DFT results

[DFT (PBEsol)] Rh3AgGa2 [P2/m] (remark: doubtful: it relaxed to a cell whose proportions differ from the given one's by over 8%): mean atomic volume = 14 Å³ per atom
[DFT (PBEsol)] AgIrZn2 [I-4m2]: mean atomic volume = 14 Å³ per atom
[r2SCAN meta-GGA] GaAl4N2Sb3 [I-4m2]: mean atomic volume = 19 Å³ per atom
[MACE-MPA-0 (machine-learned potential)] GeSi10C [P3m1]: mean atomic volume = 19 Å³ per atom